Calculated properties

Compound, System, Functional, Remark, Typical nearest-neighbour N–N separation [Å], Typical interatomic distance from nitrogen to the closest aluminum [Å], Typical interatomic distance from nitrogen to the closest ruthenium [Å], Typical nearest-neighbour Al–Al separation [Å], Typical interatomic distance from aluminum to the closest ruthenium [Å], Typical nearest-neighbour Ru–Ru separation [Å]
amorphous Ru45Al30N25 (a-Ru45Al30N25), melt-quenched, PBEsol, "its elements have begun to separate, so it may depend on the cell's size; not fully relaxed; a learned potential made the glass", 2.75, 1.88, 2.07, 2.74, 2.55, 2.52